First-principles data

Cr4Ti5GeO18 (P-1, No. 2) / r2SCAN+U / cell volume per atom 10.2 A^3/atom
NaZn4AuSc2O8 (R-3m) / DFT-PBEsol / cell volume per atom 12.2 A^3/atom